Computed values

the Σ33 (714)[11-2] symmetric tilt grain boundary in fcc Cu was studied in r²SCAN (remark: this method missed its lab check), where its grain boundary energy equals 0.901 J/m² and its excess volume per area equals 0.29 Å.
the asymmetric 46.4° grain boundary (12 -11 5)/(16 -3 -5) (Σ29) in fluorite CoSi2 was studied in RPBE (remark: not checked against measurements; a lower structure may exist), where its grain boundary energy equals 1.12 J/m².
Within r²SCAN, asymmetric Σ3 (552)/(112) tilt boundary about [1-10] in face-centred cubic iridium (remark: this method missed its lab check) is found to have a grain boundary energy of 0.777 J/m² and an excess volume per area of 0.16 Å.
the asymmetric (-6 6 7)/(-7 7 5) boundary in a 12.7° [110] tilt bicrystal of CsCl-type RuAl was studied in r²SCAN (remark: not checked against measurements), where its grain boundary energy equals 1.38 J/m².
the asymmetric 48.9° grain boundary (1 -4 0)/(-10 -2 7) (Σ51) in fcc Al was studied in GGA-PBEsol (remark: not checked against measurements), where its grain boundary energy equals 0.57 J/m².
Within RPBE, the Σ17(334)[1-10] STGB in bcc W (remark: the same calculation in r2SCAN missed its lab check) is found to have a grain boundary energy of 2.322 J/m².
Within GGA-PBEsol, the asymmetric 86° (8 -9 1 5)/(4 -3 -1 -15) grain boundary in hcp Ru (remark: not checked against measurements) is found to have a grain boundary energy of 2.44 J/m².
Within HSE, the Σ7 (321)[-111] symmetric tilt grain boundary in rock-salt MgO (remark: not checked against measurements) is found to have a grain boundary energy of 2.525 J/m².
the Nb (bcc) Sigma 11 CSL grain boundary (symmetric tilt, plane (332), rotation axis [1-10]) was studied in RPBE (remark: the same calculation in r2SCAN missed its lab check), where its grain boundary energy equals 1.048 J/m².
Within GGA-PBEsol, the Σ3 (441)//(225) asymmetric [1-10] tilt boundary of a rock-salt TiN bicrystal (remark: not checked against measurements) is found to have a grain boundary energy of 1.553 J/m².
the Σ3 (33-2)/(-1 -1 14) [1-10] asymmetric tilt GB in bcc Mo was studied in RPBE (remark: the same calculation in r2SCAN missed its lab check), where its grain boundary energy equals 1.137 J/m².
Within r²SCAN, the Σ13 (111) twist grain boundary in fcc Rh (remark: this method missed its lab check) is found to have a grain boundary energy of 0.673 J/m² and an excess volume per area of 0.11 Å.
Within GGA-PBEsol, the (334)[1-10] symmetric tilt grain boundary in β-Sn (remark: the same calculation in r2SCAN missed its lab check; a lower structure may exist; the boundary is a wide layer) is found to have a grain boundary energy of 0.389 J/m².
the (30-34)[1-210] symmetric tilt grain boundary in hcp Zr was studied in RPBE (remark: the same calculation in r2SCAN missed its lab check; may depend on the cell's size), where its grain boundary energy equals 0.521 J/m².
Within GGA-PBEsol, the Σ13 (431)[-111] symmetric tilt grain boundary in CsCl-type RhAl (remark: not checked against measurements) is found to have a grain boundary energy of 1.482 J/m².
Within r²SCAN, the boundary in a bicrystal of MnP-type NiSi twinned on (102) (remark: not checked against measurements) is found to have a grain boundary energy of 0.639 J/m² and an excess volume per area of 0.07 Å.
the Σ43 (335)[1-10] symmetric tilt grain boundary in CsCl-type IrAl was studied in RPBE (remark: not checked against measurements), where its grain boundary energy equals 1.247 J/m².
a (50-54) twin in TaN (WC prototype) was studied in GGA-PBEsol (remark: not checked against measurements; a lower structure may exist), where its grain boundary energy equals 2.550 J/m².
Within RPA, the Σ3 (112)[1-10] symmetric tilt grain boundary in diamond-cubic Si (remark: not checked against measurements; a coarse k-mesh; a lower structure may exist) is found to have a grain boundary energy of 0.492 J/m².
Within GGA-PBEsol, a (33-62) twin in MoP (WC prototype) (remark: not checked against measurements) is found to have a grain boundary energy of 1.839 J/m².
the C11b WSi$_2$ (311) twin boundary was studied in r²SCAN (remark: not checked against measurements), where its grain boundary energy equals 2.216 J/m² and its excess volume per area equals 0.34 Å.